Compound  Space group  Case  Method  Remark  Result
an O vacancy near the interface of amorphous HfO2 on amorphous In3GaZn2O8  -  5.0 Å into the amorphous In3GaZn2O8 from interface 1, at a site bonded to 3 Ga + 1 Zn  TASK  one site in one model; shallow levels aren't counted; the defect moves or rebonds away from this site; a lower structure may be missing  only stable charge state within the gap of amorphous In3GaZn2O8 2 e
monoclinic HfO2  P21/c  interstitial Ru, net spin 1 μB at charge +3 and 2 μB at charge +2  HSE06 hybrid DFT  a lower electronic state was found; the spin is unsure; from an extrapolated curve; such barriers missed their lab check, and real ones can be far lower  classical electron-capture energy barrier from the crossing of the configuration-coordinate curves, initial charge +3 0.47 eV
vacancy–hydrogen complex with two H in one V_O in low-density amorphous InGaZnO4 (5.24 g/cm³)  -  -  HISS  a learned potential made the glass; not checked against measurements  site-to-site variation (standard deviation) of the lowest single-step migration energy, H moving among metals at charge 0 0.44 eV; std. dev. over sites of the min. single-hop barrier height, 2 H on metals → H on metal + OH, q = 0 0.40 eV; SD across sites of the minimum activation barrier for one-step recombination of two metal-bound H into H2 (charge state 0) 0.32 eV
hexagonal Si3N4  No. 176  structure type: β-Si3N4, uniaxial loading ⊥ (10-10), zero lateral strain  HSE06 on r²SCAN geometries  on a coarse k-mesh that may miss the band edges  Eg at the highest stress reached with r2SCAN 2.78 eV
diffusion of the Si self-interstitial along the coincidence interface of Si-terminated CoSi2(111) with β-Si3N4(0001)  -  near-coincidence 4:1 cell, rotated through 0°, Si3N4 layer under -1.2% and -1.2% in-plane strain  RPBE  the same calculation in r2SCAN missed its lab check; an idealized interface; the defect's lowest form includes an antisite, and might come apart  energy barrier to migration along [-101] 2.05 eV; energy barrier to migration along [1-21] 2.05 eV; lowest-direction migration energy relative to bulk -0.56 eV; migration barrier in the easiest direction minus the bulk's, plus the segregation energy -1.14 eV
In-Ga-Zn oxide (amorphous, 3:1:2 metal atomic ratio)  -  In atom (bonded to 4 O and 1 H; to 5 O without the defect; 2.17 Å from the defect) at an O vacancy holding two H (charge +2; as one H on metal and a hydroxyl; the missing O was bonded to 2 In and 1 Ga; nearest metals Ga at 1.8 Å, In at 2.2 Å, In at 2.4 Å, Ga at 3.4 Å and Zn at 3.5 Å)  r2SCAN meta-GGA  not checked against measurements; a learned potential made the glass; without the cell's charged background, about 0.2 eV higher per unit of positive charge; with the core hole its sign may differ  initial-state In 1s core-level shift (CLS) from the mean In binding energy in the defect-free film 0.97 eV; In 1s binding energy shift in the initial-state approximation, relative to the same atom without the defect 0.60 eV
zinc-blende SiC  -  hafnium substitutional on carbon  HSE06 hybrid DFT  -  lower end of the stable charge-state range 0.00 e
amorphous In-Ga-Zn oxide (In:Ga:Zn = 1:1:4)  -  O atom (bonded to 4 Zn; 2.73 Å from the defect) at an O vacancy holding one H (charge +1; as H on metal; the missing O was bonded to 4 Zn; nearest metals Zn at 1.9 Å, Zn at 2.1 Å, Zn at 2.4 Å, Zn at 2.8 Å and Zn at 2.9 Å)  r2SCAN meta-GGA  such values missed their lab check; a learned potential made the glass  oxygen-17 quadrupolar coupling C_Q -3.36 MHz; asymmetry parameter η of the electric field gradient tensor 0.89